[PW91] SnAu2Ag4In5 (space group Cm) (remark: doubtful: it includes the strain energy of another functional's geometry): energy of mixing from Au3Ag4In5 and Sn3Ag4In5 in the Cm structure = 29.22 meV/atom
[SCAN] Sn2AuAg4In5 (space group Cm, monoclinic) (remark: doubtful: it includes the strain energy of another functional's geometry): energy of mixing from Au3Ag4In5 and Sn3Ag4In5 in the Cm structure = 30.15 meV/atom